triclinic Cd$_5$Se$_5$TeZn in P1, Cl$_\text{Se}$ center (site 2 of 5), 1 in 10; DFT (PBEsol); ΔE$_{sub}$: 0.6 eV
monoclinic Bi$_2$O$_6$Ru in C2/m, Se$_\text{Bi}$ center (8-fold site), 1 in 8; PET-OMat-S (machine-learned potential); ΔE$_{sub}$: 1.7 eV
tetragonal Ba$_2$OTe in P4/nmm, Br$_\text{O}$ center, 1 in 8; SevenNet-0 (machine-learned potential); ΔE$_{sub}$: 1.8 eV
Sc2SbO2 in I4/mmm, Bi substituting for Sb, 1 in 5; rev-vdW-DF2 (remark: doubtful: it includes the strain energy of another functional's geometry); ΔE$_{sub}$: 0.1 eV
monoclinic As$_2$La$_4$SeSi in P2/m, P$_\text{Si}$ center, 1 in 4; r2SCAN+SOC (remark: doubtful: it includes the strain energy of another functional's geometry); ΔE$_{sub}$: -2.5 eV
rhombohedral AsKLi$_2$ in R$\bar{3}$m, Se$_\text{As}$ center, 1 in 16; DFT (LDA) (remark: doubtful: it includes the strain energy of another functional's geometry); ΔE$_{sub}$: -0.7 eV
MoReS3Te in Pm, Bi substituting for Mo (3-fold site), 1 in 4; hybrid DFT (HSE06) (remark: doubtful: it includes the strain energy of another functional's geometry); ΔE$_{sub}$: 4.2 eV
orthorhombic CuO$_3$Sr$_2$ in Immm, Mg$_\text{Cu}$ center, 1 in 5; DFT (r2SCAN); ΔE$_{sub}$: -2.7 eV
rhombohedral As$_2$BeK$_4$ in R$\bar{3}$m, Te$_\text{As}$ center, 1 in 8; DFT (PBEsol); ΔE$_{sub}$: -0.1 eV
hexagonal Ag$_6$CaGa$_4$ in P$\bar{6}$m2, Pb$_\text{Ag}$ center (10-fold site), 1 in 18; PET-OMAD-S (machine-learned potential); ΔE$_{sub}$: 0.5 eV
orthorhombic O$_5$Ta$_2$ in Cmmm, S$_\text{O}$ center (site 3 of 3), 1 in 30; hybrid DFT (HSE06); ΔE$_{sub}$: 4.1 eV
monoclinic As$_5$BGa$_2$In$_2$ in Cm, Te$_\text{As}$ center (site 2 of 5), 1 in 15; vdW-DF3-opt1 (remark: doubtful: it includes the strain energy of another functional's geometry); ΔE$_{sub}$: 0.8 eV
orthorhombic AuK$_2$P in Cmcm, Se$_\text{P}$ center, 1 in 8; hybrid DFT (HSE06) (remark: doubtful: it includes the strain energy of another functional's geometry); ΔE$_{sub}$: -0.1 eV
monoclinic As$_4$Ga$_5$InN$_2$ in Pm, Bi$_\text{As}$ center (site 3 of 4), 1 in 8; BEEF-vdW (remark: doubtful: it includes the strain energy of another functional's geometry); ΔE$_{sub}$: 1.3 eV
orthorhombic AgBaLaS$_3$ in Cmcm, Bi$_\text{S}$ center (5-fold site), 1 in 18; TM (remark: doubtful: it includes the strain energy of another functional's geometry); ΔE$_{sub}$: 3.4 eV
tetragonal As$_5$Ga$_7$P$_2$ in I$\bar{4}$m2, Bi$_\text{As}$ center (site 3 of 3), 1 in 10; hybrid DFT (HSE06) (remark: doubtful: it includes the strain energy of another functional's geometry); ΔE$_{sub}$: 1.4 eV
cubic InPdRhY in F$\bar{4}$3m, Au$_\text{Rh}$ center, 1 in 8; PET-OMat-S (machine-learned potential); ΔE$_{sub}$: 0.0 eV
L10 CoPt in P4/mmm, Bi$_\text{Co}$ center, 1 in 16; hybrid DFT (HSE06) (remark: doubtful: it includes the strain energy of another functional's geometry); ΔE$_{sub}$: 0.0 eV
monoclinic Co$_2$InMnN in P2/m, Sn$_\text{In}$ center, 1 in 6; MACE-MPA-0 (machine-learned potential) (remark: not the ground state); ΔE$_{sub}$: 0.0 eV
tetragonal GeS$_2$ in I$\bar{4}$2d, W$_\text{Ge}$ center, 1 in 10; MS2; ΔE$_{sub}$: 1.4 eV
orthorhombic Mo$_3$Se$_6$Te$_2$W in Pmm2, Br$_\text{Te}$ center, 1 in 4; optB88-vdW (remark: doubtful: it includes the strain energy of another functional's geometry); ΔE$_{sub}$: -0.1 eV
rhombohedral InSbSn in R3m, Pt$_\text{In}$ center (site 1 of 2), 1 in 8; hybrid DFT (HSE06); ΔE$_{sub}$: -0.4 eV
monoclinic Pt$_3$Si, In$_\text{Si}$ center, 1 in 8; hybrid DFT (HSE06); ΔE$_{sub}$: 1.3 eV
triclinic PbS$_4$Sn$_2$Zn in P1, Ga$_\text{Zn}$ center, 1 in 4; PET-OMat-S (machine-learned potential); ΔE$_{sub}$: 0.3 eV